Calculated properties

| Formula | Functional | Remark | Schottky barrier Φ_n [eV] | Schottky barrier Φ_p [eV] |
|---|---|---|---|---|
| WC-type MoP(10-11) contact to wurtz-stannite AgCd2GaS4(010) | r²SCAN+rVV10 with HSE06 band edges | this method failed a lab check: a barrier's change between two metals on one substrate | 0.726 | 1.50 |
| cubic YMg(100) contact to tetragonal AlInAs2(100) [zincblende (110)], lattice match 2 | r²SCAN+rVV10 with HSE06 band edges | this method failed a lab check: a barrier's change between two metals on one substrate | 0.528 | 0.870 |
| hexagonal Hf5Ge3(10-10) contact to tetragonal AgInS2(110) | r²SCAN+rVV10 with HSE06 band edges | this method failed a lab check: a barrier's change between two metals on one substrate | 0.504 | 0.949 |
| tetragonal TiSb2(112) contact to monoclinic Nb2O5(100) | r²SCAN+rVV10 with HSE06 band edges | this method failed a lab check: a barrier's change between two metals on one substrate | 0.256 | 3.85 |